Sc incorporated on the Ba sublattice (Sc_{Ba}) in rhombohedral BaTiO3 was studied in r2SCAN, where its shortest Sc–O separation, defect charge +1 equals 2.09 Å and its off-centre displacement of the Sc atom at charge +1 equals 0.86 Å.